Computed values

- non-crystalline HfO2 carrying 6.7 fluorine atoms per nm² of surface, surface F atom (bonded to 2 Hf, and to Hf of the adsorbate; 2.0 Å below the adsorbate-free surface's top heavy atom) beside intact adsorbed Hf(NMe2)4, surface coverage 0.84 nm⁻²: r²SCAN+rVV10 (remark: one small patch, and a learned potential made the glass; the surface is metastable, as it has a lower form) minimum bond distance r_min(F–Hf) 2.13 Å, d_max(F–Hf) 2.64 Å, F–Hf bond length to the adsorbate 2.24 Å